Task: estimate the r2SCAN meta-GGA result for SnRu2U2 [#127].
Answer: volume-specific absorption cross-section σ_abs/V of a small sphere in H₂O (400–700 nm) 10 μm²/μm³ and volume-specific absorption cross-section σ_abs/V of a small sphere in H₂O (700–1350 nm) 3.4 μm²/μm³

Q: What does r2SCAN meta-GGA give for Mn3C2 [R-3c]?
A: The EFG tensor eigenvalue Vzz for Mn is -2.59 ×10²¹ V/m², the manganese electric field gradient (EFG) asymmetry parameter is 0.39, the modulus of the manganese nuclear quadrupole coupling e²Qq/h is 20.7 MHz, the highest ν_NQR(Mn) is 6.04 MHz, the EFG tensor eigenvalue Vzz for C is 0.66 ×10²¹ V/m² and the carbon electric field gradient (EFG) asymmetry parameter is 0.00.

Q: What does r2SCAN+U shifted to the HSE06 gap give for MnMgLa2O6 [#148]?
A: The n∞ is 2.19, the high-frequency dielectric constant ε∞ is 4.80, the n(589 nm) is 2.26, the long-wavelength birefringence is 0.039, the double refraction for 589 nm light is 0.041 and the Abbe number is 25.

Task: estimate the r2SCAN meta-GGA result for AlCu [#62].
Answer: mean net atomic charge of Cu from Bader analysis -1.52 e and mean net atomic charge of Al from Bader analysis 1.52 e

Q: What does HSE06 hybrid DFT give for Ba2Si3O8 [#14]?
A: The computed direct gap Eg^dir is 6.30 eV and the computed band gap with SOC is 6.30 eV.

Task: estimate the r2SCAN+U+rVV10 result for NiPNO5 [#31].
Answer: net spin moment 0.00 Bohr magnetons per atom

Task: estimate the r2SCAN+rVV10 result for GaNaFr2Cl6 [#225].
Answer: EFG tensor eigenvalue Vzz for Fr 0.00 ×10²¹ V/m², EFG tensor eigenvalue Vzz for Na 0.00 ×10²¹ V/m², EFG tensor eigenvalue Vzz for Ga 0.00 ×10²¹ V/m², EFG tensor eigenvalue Vzz for Cl 14.0 ×10²¹ V/m², chlorine electric field gradient (EFG) asymmetry parameter 0.00 and modulus of the chlorine nuclear quadrupole coupling e²Qq/h 27.7 MHz

Task: estimate the r2SCAN meta-GGA result for In3Zr2Hf3 [#47].
Answer: number of electrons in occupied 5p states per In atom 2.3 and occupied In 5p band centre relative to EF -2.73 eV

Q: What does r2SCAN meta-GGA give for Ti4O [#47]?
A: The elastic tensor component C44 is 76.7 GPa, the elastic tensor component C55 is 105 GPa and the elastic tensor component C66 is 87.7 GPa.

Q: What does r2SCAN meta-GGA give for AlFeZr [#74]?
A: The real part of the relative permittivity at 633 nm is -1.3 and the dielectric loss factor ε″ at 633 nm wavelength is 21.

Task: estimate the r2SCAN meta-GGA result for Hf2Ce2O5S2 [#139].
Answer: number of electrons in occupied 5d states per Ce atom 1.3, occupied Ce 5d band center relative to the valence band maximum -4.59 eV, number of electrons in occupied 4f states per Ce atom 1.2, occupied Ce 4f band center relative to the valence band maximum -0.52 eV, number of electrons in occupied 5d states per Hf atom 1.7 and occupied Hf 5d band center relative to the valence band maximum -6.14 eV

Task: estimate the r2SCAN + spin-orbit coupling result for ZnLiAsS4 [#82].
Answer: spin-splitting energy ΔE (VB) 0.00 meV and energy separation of the spin-split conduction bands 0.00 meV

Q: What does r2SCAN+U+rVV10 give for CrNaGe2Cl8 [#2]?
A: The intralayer electron effective mass is 5.3 mₑ, the electron DOS effective mass is 5.2 mₑ, the effective DOS Nc (T = 300 K) is 3e+20 per cm³, the separation between the lowest conduction band and the next one of the same spin is 0.21 eV, the separation between Ec↑ and Ec↓ is 1.12 eV and the hole effective mass mh* is 2.9 mₑ.

Task: estimate the r2SCAN meta-GGA result for Pt2MgO6 [#162].
Answer: total DOS at the Fermi energy calculated with SOC 0.38 per eV per atom and cohesive energy with SOC 4.26 eV atom⁻¹

Task: estimate the r2SCAN meta-GGA result for NaP2 [#12].
Answer: electron effective mass me* at 30° to [101] 0.30 mₑ, electron effective mass along b 0.37 mₑ and electron effective mass me* at 10° to [10−1] 0.94 mₑ

Q: What does r2SCAN meta-GGA give for GaNb3C2 [#194]?
A: The density of states at the Fermi level is 0.26 per eV per atom.